reaction Cu(dmap)2* → Cu(CH3N(CH3)CH2C(CH3)O)(dmap)* + H* on Al-terminated θ-CuAl2(001) precovered with 1.1 dmap per nm², 1.83 nm² cell, dmap: 1-dimethylamino-2-propoxide
functional: r²SCAN+rVV10//rev-vdW-DF2
remark: the same calculation in rev-vdW-DF2 missed its lab check on clean surfaces' barriers; the surface itself rearranges
forward activation barrier from the adsorbed reactant: 1.59 eV
E_TS − E(gas-phase reactant): -2.70 eV

the reaction CH2CHCHCH* → CH2CHCHC* + H* on Ru(10-11)
functional: rev-vdW-DF2
remark: this method missed its lab check
forward activation barrier from the adsorbed reactant: 0.22 eV